Calculated properties

Calculations on H(i)–F(O) in B1 MgO (charge +1, spin 1/2, about C3v symmetry, nucleus: Mg with 1 H at 2.00 Å and 6 O at 2.08 to 2.16 Å, 2.0 Å from the atom with the most spin) with r2SCAN on HSE06 geometries (remark: this charge is never the stable one; the isotropic part lacks core polarization) yield an isotropic ²⁵Mg hyperfine coupling a of 3.07 MHz and an axial ²⁵Mg hyperfine coupling b (A∥ = a + 2b) of -0.17 MHz.